## tetragonal MgHgSi2As4 in I-4, no. 82
DFT (r2SCAN) results
shear modulus: 33.5 GPa
Young's modulus: 86.2 GPa
Poisson ratio: 0.29
density: 5.09 g/cm³
hydrostatic bulk modulus: 67.0 GPa
universal anisotropy index: 0.72

## triclinic C10H12N2O4S in P-1, no. 2
r²SCAN+rVV10 results
bulk over shear modulus: 2.21
longitudinal sound speed: 3.82 km/s
transverse sound speed: 2.03 km/s
mean sound speed: 2.27 km/s
Debye temperature: 321 K
minimum lattice thermal conductivity: 0.99 W/(m K)

## LaCuGa2Al4 in P4/mmm
DFT (r2SCAN) results
volume: 18 Å³/atom

## tetragonal YNb2Ru2 in I4/mmm, no. 139
DFT (r2SCAN) results
mean interband ε2 from 800 to 2500 nm: 30

## CrRh5Pt2 in I4/mmm
DFT (r2SCAN) results
permittivity at 633 nm (ε1): -27
permittivity at 633 nm (ε2): 36

## hexagonal Ti4SiC2S in P-6m2, no. 187
DFT (r2SCAN) results
shear modulus: 135 GPa
Young's modulus: 324 GPa
Poisson ratio: 0.20
density: 4.51 g/cm³
hydrostatic bulk modulus: 179 GPa
universal anisotropy index: 0.08

## orthorhombic Cs2PtAs in Amm2, no. 38
r²SCAN+rVV10 results
nearest neighbours (Pt–As): 2.37 Å
nearest neighbours (Cs–Pt): 3.47 Å
nearest neighbours (Cs–As): 3.58 Å

## orthorhombic Li2PoO3 in Cmme, no. 67
r²SCAN+rVV10 results
electron mass (along b): 0.70 m_e
electron mass (along c): 1.1 m_e
electron mass (along a): 3.0 m_e

## monoclinic CCPSe (CuCrP2Se6) in C2, no. 5
hybrid DFT (HSE06) results
calculated band gap: 1.4 eV

## tau-boride Sc2Ni21B6
DFT (r2SCAN) results
mean Bader basin volume (Sc): 9.5 Å³
mean Bader basin volume (Ni): 10.7 Å³
mean Bader basin volume (B): 7.2 Å³

## orthorhombic V3Ru4Ge in Pmmm, no. 47
DFT (r2SCAN) results
interband ε2 (3 eV): 30
interband ε2 (5 eV): 12

## Ni9Zn2Sn in P4/mmm
DFT (r2SCAN) results
volume: 12 Å³/atom